First-principles data

Compound & Symmetry & Method & E_form [eV per atom] \\
\hline
Ti2AuZn6 & Cmmm & r²SCAN & -0.17 \\
LiScPdSn & F-43m & r²SCAN & -0.83 \\
ScPdPtCu & I-4m2 & r²SCAN & -0.81 \\
RbBeInCl4 & P21/m & r²SCAN+rVV10 & -1.72 \\
Ba2In2Sn2As & C2/m & r²SCAN & -0.64 \\
Pu2Te4O11Cl2 & P-1 & r²SCAN & -1.83 \\
CaRuPF & P4/nmm & r²SCAN & -2.24 \\
Lu2PuO6 & Immm & r²SCAN+U & -3.35 \\
Tl3VSb3Se8 & R-3m & r²SCAN+rVV10 & -0.46 \\
FePt9Al2 & P4/mmm & r²SCAN & -0.58 \\
Na4AgAuAs2 & C2/m & r²SCAN & -0.54 \\
Ti6Mn5Fe & Immm & r²SCAN & -0.14 \\